DFT results

## Mg4RuGa5 [No. 107]
r2SCAN meta-GGA results
Bader volume averaged over Mg sites: 10.0 Å3
Bader volume averaged over Ru sites: 22.8 Å3
Bader volume averaged over Ga sites: 25.8 Å3

## Sr3PtP4 [Immm]
r2SCAN meta-GGA results
Bader volume averaged over Sr sites: 19.6 Å3
Bader volume averaged over Pt sites: 26.2 Å3
Bader volume averaged over P sites: 27.5 Å3

## Tl3LaSm2Te6 [No. 12]
r²SCAN+rVV10 results
Bader volume averaged over Tl sites: 32.3 Å3
Bader volume averaged over La sites: 23.6 Å3
Bader volume averaged over Sm sites: 20.3 Å3
Bader volume averaged over Te sites: 44.8 Å3

## Sr2Pd2Au15 [No. 166]
r2SCAN meta-GGA results
Bader volume averaged over Sr sites: 18.5 Å3
Bader volume averaged over Pd sites: 18.1 Å3
Bader volume averaged over Au sites: 19.9 Å3

## Bi3InO7 [C2221]
r2SCAN meta-GGA results
Bader volume averaged over Bi sites: 16.7 Å3
Bader volume averaged over In sites: 12.0 Å3
Bader volume averaged over O sites: 13.9 Å3

## VRh6Zn5 [No. 65]
r2SCAN meta-GGA results
Bader volume averaged over V sites: 9.0 Å3
Bader volume averaged over Rh sites: 16.3 Å3
Bader volume averaged over Zn sites: 10.5 Å3

## UCo4B [P6/mmm]
r2SCAN meta-GGA results
Bader volume averaged over U sites: 18.5 Å3
Bader volume averaged over Co sites: 11.5 Å3
Bader volume averaged over B sites: 7.4 Å3

## Cd2CoBr6 [No. 162]
r²SCAN+U+rVV10 results
Bader volume averaged over Cd sites: 16.8 Å3
Bader volume averaged over Co sites: 11.7 Å3
Bader volume averaged over Br sites: 33.6 Å3

## AgAuSn4 [No. 119]
r2SCAN meta-GGA results
Bader volume averaged over Ag sites: 21.6 Å3
Bader volume averaged over Au sites: 25.4 Å3
Bader volume averaged over Sn sites: 24.6 Å3

## USnN [P4/nmm]
r2SCAN meta-GGA results
Bader volume averaged over U sites: 19.6 Å3
Bader volume averaged over Sn sites: 29.5 Å3
Bader volume averaged over N sites: 12.5 Å3

## Li5PaSe5 [No. 12]
r2SCAN meta-GGA results
Bader volume averaged over Li sites: 4.3 Å3
Bader volume averaged over Pa sites: 19.4 Å3
Bader volume averaged over Se sites: 41.2 Å3

## Bi2RhS4Cl [No. 12]
r²SCAN+rVV10 results
Bader volume averaged over Bi sites: 21.5 Å3
Bader volume averaged over Rh sites: 14.5 Å3
Bader volume averaged over S sites: 23.2 Å3
Bader volume averaged over Cl sites: 26.8 Å3